Computed values

rhombohedral Ta₄W (R3̄m), lattice fixed to that of V₄W | HSE06 hybrid DFT | minimum optical phonon frequency ω_min at the Γ point (imaginary modes negative): 170.5 cm⁻¹
triclinic Be₄Br₆ICl (P1) | SevenNet-l3i5+D3(BJ) (machine-learned potential) | G_Hill: 5.93 GPa | isotropic Young's modulus in the Voigt–Reuss–Hill (VRH) scheme: 15.14 GPa | maximum zone-centre vibrational frequency of the computational cell: 600.0 cm⁻¹ | mixing enthalpy with respect to Cm Be₂Br₃I and Cm Be₂Br₃Cl: 3.312 meV per atom | Poisson's ratio (Hill): 0.276
hexagonal barium fluoride (BaF₂) (P6̄2m) | optB88-vdW | E − E_fluorite: -6.610 meV per atom
monoclinic Ag₂Ga₂S₃Te (C2), under biaxial strain of -1.5% in the (001) plane | HSE06 hybrid DFT | calculated band gap Eg: 1.98 eV
Rh4ZnGe2 (P4/mmm) | PET-OMat-S (machine-learned potential) | minimum optical phonon frequency ω_min at the Γ point (imaginary modes negative): 105.6 cm⁻¹
Pb4SnSTe4 (R-3m), +2% biaxial strain in the (10-10) plane, other dimensions held | HSE06 hybrid DFT | minimum optical phonon frequency ω_min at the Γ point (imaginary modes negative): -50.84 cm⁻¹
hexagonal Ba₂SrBr₆ (P6̄2m) | LAK (remark: doubtful: it includes the strain energy of another functional's geometry) | formation enthalpy: -2.66 eV per atom
rhombohedral MgCdO₂ (R3m) | SevenNet-0 (machine-learned potential) | G_Hill: 27.98 GPa | isotropic Young's modulus in the Voigt–Reuss–Hill (VRH) scheme: 76.47 GPa | relative energy E_rel (reference: R3̄m structure): 42.24 meV per atom | Poisson's ratio (Hill): 0.366 | speed of sound (longitudinal, polycrystalline): 5.259 km s⁻¹ | polycrystalline transverse sound velocity: 2.416 km s⁻¹
monoclinic KRb₃Ge₂As₄ (Cm) | DFT (PBEsol) | average volume per atom: 32.2 Å³ per atom
tetragonal CaAgCuSi₂ (I4̄m2), at a pressure of 1.5 GPa | HSE06 hybrid DFT | minimum optical phonon frequency ω_min at the Γ point (imaginary modes negative): 109.5 cm⁻¹
AlBNAs (Amm2) | PET-OMat-S+D3(BJ) (machine-learned potential) (remark: without LO-TO splitting) | top zone-centre optical mode: 1306 cm⁻¹
Sc2S2Se (Immm) | rev-vdW-DF2 (remark: doubtful) | harmonic mean of the directional hole effective masses: 0.321 mₑ
hcp cadmium (P6₃/mmc), at a pressure of 3 GPa | optB86b-vdW | basal-plane resistivity scaling figure of merit (ρ0λ): 12.76 10⁻¹⁶ Ω m² | bulk resistivity × MFP, c direction: 10.71 10⁻¹⁶ Ω m²
orthorhombic Co₁₀TiAl (Imm2) | r2SCAN meta-GGA (remark: doubtful) | density of electronic states g(E) within roughly 0.4 eV on either side of the Fermi level: 0.939 states/eV per atom | spin polarization P close to the Fermi level: -63.52 % | maximum zone-centre vibrational frequency of the computational cell: 361.8 cm⁻¹ | largest atomic spin magnetic moment: 1.793 μB | mixing enthalpy with respect to P6̄2m Co₅Al and P6̄2m Co₅Ti: 13.01 meV per atom
tetragonal VPd (P4/mmm) | DFT-LDA | average volume per atom: 13.3 Å³ per atom
trigonal AuAg (P3̄m1) | DFT (PBEsol) | formation enthalpy: -0.02 eV per atom; vs measured: Ag0.5Au0.5 (alloy, Fm-3m): formation enthalpy = -0.95 kcal/mol (solid solution)
orthorhombic SrAgAsO₄ (Cmcm) | DFT (PBEsol) | average high-frequency dielectric constant: 3.825 | zero-frequency electronic refractive index (directional average): 1.956
cubic AcSCl (F4̄3m), under biaxial strain of +1% in the (111) plane | BLYP+SOC (remark: without LO-TO splitting) | top zone-centre optical mode: 203 cm⁻¹
trigonal SnCd₅Se₅Te (P3m1) | r2SCAN meta-GGA | ρ_calc: 6.803 g/cm^3 | average nearest-neighbor distance: 2.879 Å | a: 4.110 Å | cell length c: 20.08 Å | avg. 1NN shell distance (Cd site): 2.884 Å
rhombohedral Pb₃Bi₂S₆ (R3̄m) | DFT-LDA | harmonic mean of the directional hole effective masses: 0.305 mₑ | G_Hill: 32.29 GPa | isotropic Young's modulus in the Voigt–Reuss–Hill (VRH) scheme: 80.59 GPa | elastic stiffness coefficient c11: 108.0 GPa | elastic stiffness coefficient c12: 31.09 GPa
K3Sc3Te5Se (Cm) | HSE06 hybrid DFT | calculated band gap Eg: 1.68 eV
CuPt-ordered In2PAs (R3m) | optB88-vdW | average volume per atom: 27.9 Å³ per atom
tetragonal barium sulfate (BaSO₄) (I4₁/amd) | DFT (PBEsol) | formation enthalpy: -2.31 eV per atom; vs measured: BaSO4 (Pnma): formation enthalpy = -1473.2 kJ/mol (298 K)
monoclinic Cd₂ZnO₃ (Cc) | B1WC | calculated smallest valence-to-conduction band gap at the same k-point: 1.032 eV
rhombohedral La₆BiAsO₁₂ (R3̄) | vdW-DF-cx (remark: doubtful: it includes the strain energy of another functional's geometry) | mixing enthalpy with respect to R3̄ La₃BiO₆ and R3̄ La₃AsO₆: -17.63 meV per atom
tetragonal NiCo₂Al₃ (P4/mmm) | rVV10 | average volume per atom: 11.9 Å³ per atom
orthorhombic K₂TlCl₃ (Immm), under biaxial strain of +1% in the (100) plane | HSE06 hybrid DFT | distance from Tl to its farthest first-shell neighbor: 3.256 Å | out-of-plane strain normal to (100): -0.843 %
NbVF6 (I4/mmm) | DFT (PBEsol) | average volume per atom: 15.7 Å³ per atom
tetragonal YZrSn (P4/nmm) | OFR2 | formation enthalpy: -0.69 eV per atom
rhombohedral Al₂AsSb (R3m) | PET-MAD-S 1.6 (machine-learned potential) | formation enthalpy: -0.40 eV per atom
MoGeC2 (P3m1), on the lattice of MoSiC2 | vdW-DF-C09 | calculated band gap Eg: 0.00 eV
orthorhombic CaAg₂SiS₄ (I222) | PET-MAD-S 1.6+D3(BJ) (machine-learned potential) | G_Hill: 16.48 GPa | isotropic Young's modulus in the Voigt–Reuss–Hill (VRH) scheme: 44.84 GPa | Poisson's ratio (Hill): 0.360 | speed of sound (longitudinal, polycrystalline): 4.269 km s⁻¹ | polycrystalline transverse sound velocity: 1.996 km s⁻¹ | Debye temperature from elastic constants: 243.8 K